Computed values

K3TaNb2(BO3)6 (P-1) by r2SCAN → net magnetization 0.00 μ_B/atom
ScZr3MoTc7 (Cm) by r2SCAN → net magnetization 0.00 μ_B/atom